DFT results

Compound & Symmetry & Functional & Result \\
\hline
SrLa3MgAlO8 & Amm2 & r2SCAN & magnitude of the Mg quadrupole coupling constant 11.1 MHz; highest-frequency Mg NQR line 3.34 MHz; Vzz at the Al nucleus 3.46 ×10²¹ V/m²; (Vxx − Vyy)/Vzz at the Al site 0.02; magnitude of the Al quadrupole coupling constant 12.2 MHz; highest-frequency Al NQR line 3.67 MHz \\
Na2MgSiO4 & No. 33 & r2SCAN & n(Si 3p) per atom summed over filled states 0.9; VBM-referenced center of mass of the occupied Si 3p partial DOS -3.27 eV; n(O 2p) per atom summed over filled states 5.3; VBM-referenced center of mass of the occupied O 2p partial DOS -1.74 eV \\
intermetallic Ta2Nb5Ir & No. 139 & r2SCAN & real part of the relative permittivity at 633 nm -7.0; imaginary part of the dielectric constant at a wavelength of 633 nm 30 \\
RbCu(SeO4)2 & No. 12 & r2SCAN & hole effective mass along b 1.1 mₑ; m* of holes at 7° from the normal to (100) 42 mₑ \\
AsSe6IF6 & No. 13 & HSE06 & theoretical minimum vertical gap between the valence and conduction bands 2.37 eV; theoretical E_gap with SO coupling 2.29 eV; theoretical direct gap Eg,dir with spin-orbit coupling included 2.36 eV \\
Ca2PbSe3 & Immm & r²SCAN+rVV10 & conduction-band density-of-states effective mass 0.80 mₑ; electron effective density of states (Nc) at 300 K 1.8e+19 cm⁻³; spacing of the two lowest CBs 0.47 eV; effective mass of holes 0.40 mₑ; hole DOS mass mdh 1.6 mₑ; effective density of states for holes at T = 300 K 5.1e+19 cm⁻³ \\
BaCdGeS4 & No. 43 & r²SCAN+rVV10 & n(Ba 5p) per atom summed over filled states 6.0; VBM-referenced center of mass of the occupied Ba 5p partial DOS -11.43 eV; n(Cd 4d) per atom summed over filled states 10; VBM-referenced center of mass of the occupied Cd 4d partial DOS -7.30 eV; n(Ge 4s) per atom summed over filled states 1.2; VBM-referenced center of mass of the occupied Ge 4s partial DOS -9.52 eV \\
intermetallic Ti4CuGa & No. 65 & r2SCAN & absorptive part of the interband relative permittivity at 0.5 eV 23; absorptive part of the interband relative permittivity at 0.75 eV 21; absorptive part of the interband relative permittivity at 1 eV 30; absorptive part of the interband relative permittivity at 1.25 eV 28; absorptive part of the interband relative permittivity at 1.5 eV 28; absorptive part of the interband relative permittivity at 2 eV 25 \\
intermetallic Ca3Ni3Ga & No. 63 & r2SCAN & abs. cross section per particle volume (small sphere in water, 400–700 nm) 23 μm²/μm³; abs. cross section per particle volume (small sphere in water, 700–1350 nm) 6.6 μm²/μm³ \\
intermetallic Ba2Ag3Ga & No. 44 & r2SCAN & Vzz at the Ba nucleus -4.55 ×10²¹ V/m²; (Vxx − Vyy)/Vzz at the Ba site 0.24; magnitude of the Ba quadrupole coupling constant 26.0 MHz; highest-frequency Ba NQR line 13.1 MHz; Vzz at the Ga nucleus 3.71 ×10²¹ V/m²; (Vxx − Vyy)/Vzz at the Ga site 0.21 \\
intermetallic CaLa2Y6 & No. 2 & r2SCAN & Vzz at the Ca nucleus 0.80 ×10²¹ V/m²; (Vxx − Vyy)/Vzz at the Ca site 0.59; magnitude of the Ca quadrupole coupling constant 0.786 MHz; highest-frequency Ca NQR line 0.162 MHz \\
lanthanum iridium telluride (La2IrTe) & No. 160 & r²SCAN+rVV10 & C11 98.2 GPa; C12 48.2 GPa; C13 51.1 GPa; C33 123 GPa; C44 24.2 GPa; C14 -2.8 GPa \\
CuInHfS3 & P21/m & r2SCAN & effective mass of electrons 0.81 mₑ \\
AgUO2(AsO4) & No. 2 & r2SCAN & n(As 4s) per atom summed over filled states 0.5; VBM-referenced center of mass of the occupied As 4s partial DOS -9.04 eV; n(As 4p) per atom summed over filled states 1.1; VBM-referenced center of mass of the occupied As 4p partial DOS -5.51 eV; n(O 2p) per atom summed over filled states 4.7; VBM-referenced center of mass of the occupied O 2p partial DOS -3.16 eV \\
intermetallic Fe5RhIr2 & No. 139 & r2SCAN & distance between nearest iron atoms 2.58 Å; closest Fe–Ir contact distance 2.58 Å; closest Fe–Rh contact distance 2.58 Å \\
Ag4In5Ga2 & P-1 & r2SCAN & atomic volume 21.1 A^3/atom \\